Calculated properties

r²SCAN predicts that FeSiP metallic glass (atomic ratio Fe:Si:P = 76:6:18) (remark: a learned potential made the glass) has a density of 6.975 g/cm³, a mean coordination of 12.0, a mean bond length of 2.551 Å and a formation energy of -0.128 eV/atom.
r²SCAN gives a-Sn26.5In5.7Zn3.2O64.7 (remark: a learned potential made the glass) a static dielectric constant of 14.5.
r²SCAN gives WCuP metallic glass (atomic ratio W:Cu:P = 56:39:5) (remark: a learned potential made the glass) a density of 14.90 g/cm³, a mean coordination of 12.4, a mean bond length of 2.731 Å and a formation energy of 0.358 eV/atom.
r²SCAN gives NiSi metallic glass (atomic ratio Ni:Si = 61:39) (remark: a learned potential made the glass) a density of 6.900 g/cm³, a mean coordination of 11.5, a mean bond length of 2.480 Å and a formation energy of -0.407 eV/atom.
r²SCAN+rVV10 predicts that amorphous Al61Sr17La14Nb8 oxide (remark: a learned potential made the glass) has a density of 3.963 g/cm³, a Young's modulus of 95.7 GPa, a mean coordination of the cations of 5.19, a mean bond length of 2.122 Å and a formation energy of -3.30 eV/atom.
r²SCAN predicts that a-Nb10.7Ta10.1Zr9O70.1 (remark: a learned potential made the glass) has a static dielectric constant of 22.8.
r²SCAN gives a-In28.6Si7.2Sn2.3O61.9 (remark: a learned potential made the glass) a static dielectric constant of 15.0.
HSE gives amorphous Sb25Ge14Se61 (remark: a learned potential made the glass) a calculated gap without tail states of 2.13 eV.
r²SCAN with HSE06's shift gives a-Si:H (63 at.% Si and 37 at.% H, 1.960 g/cc) (remark: a learned potential made the glass; this method failed a lab check: refractive index) a refractive index at 633 nm of 3.362.
r²SCAN gives a-Si19.8Al8Ti6.9O65.3 (remark: a learned potential made the glass) a static dielectric constant of 6.48.
r²SCAN+rVV10 gives a-Zr20.6Ba19O60.3 (remark: a learned potential made the glass) a density of 5.268 g/cm³, a Young's modulus of 66.8 GPa, a mean coordination of the cations of 6.17, a mean bond length of 2.429 Å and a formation energy of -3.45 eV/atom.
r²SCAN+rVV10 gives amorphous Al62Si21Ti17 oxide (remark: a learned potential made the glass) a density of 3.132 g/cm³, a Young's modulus of 128 GPa, a mean coordination of the cations of 4.59, a mean bond length of 1.801 Å and a formation energy of -3.15 eV/atom.